rhombohedral Bi2Te3, Cr_i defect by DD-RSH-CAM -> Cr–Te nearest-neighbour bond length for charge +2 2.86 angstrom, Cr–Te nearest-neighbour bond length for charge +1 2.90 angstrom